We ran PBEsol ΔSCF on r2SCAN geometries on the oxygen-hydrogen pair (Oᵢ–Hᵢ) in InGaZnO₄ [P2/m] (Ga and Zn ordered in rows, charge +1, on the O site with 1 Ga at 1.94 Å and 3 In at 2.21 to 2.23 Å, atom: O with 1 H at 0.99 Å, 2 Ga at 2.00 to 2.02 Å, 1 Zn at 2.16 Å and 1 O at 2.57 Å, 1.0 Å from the defect) (remark: such values missed their lab check) and found that its ΔEB(O 1s) relative to the same site in the perfect lattice is 2.06 eV and its O 1s core-level binding energy shift relative to the average over O sites in the perfect crystal is 2.33 eV.